TiMnGa4 (P4/mmm), V substituting for Ti, 1 in 4 by vdW-DF-C09 => electron spin polarization in an energy window around EF 2.61 %, total spin magnetic moment of the cell 0.153 μB, max. atomic spin moment ms 0.323 μB
hexagonal BCNb (P-6m2, hexagonal) by DFT (PBEsol) => polycrystalline shear wave velocity 4.830 km/s, θD from elastic constants 767.5 K
tetragonal Ca4NPd2 (I4/mmm, tetragonal) by PET-OMat-S (machine-learned potential) => lowest zone-center optical phonon frequency (negative if imaginary) 59.41 1/cm
hexagonal AgGe2La2Pd (P-6m2, hexagonal), neutral Pd vacancy, 24-atom cell, from the pure elements by HSE06 hybrid DFT (remark: doubtful: it includes the strain energy of another functional's geometry) => ΔEf 2.03 eV
monoclinic BBiCaS4 (C2/m, monoclinic), free-standing 2D crystal, 1 layer by PET-OMat-S+D3(BJ) (machine-learned potential) => formation energy per atom -0.89 eV per atom
Sc3Te4 (Cmmm), neutral Te vacancy (4-fold site), 28-atom cell by r2SCAN meta-GGA => average nearest-neighbor outward relaxation at the defect site 0.052 angstrom, greatest distance moved by any host atom 0.068 angstrom
hexagonal LaNi3Pt2 (P6/mmm, hexagonal) by PET-OMat-S (machine-learned potential) => G_Hill 61.75 GPa, E_VRH 162.3 GPa, second-order elastic constant C11 214.2 GPa, second-order elastic constant C12 111.5 GPa, second-order elastic constant C13 96.76 GPa, second-order elastic constant C33 277.0 GPa
monoclinic AsBiCeLi3 (C2/m, monoclinic) by PBEsol+SOC => net magnetization 0.15 Bohr magnetons per atom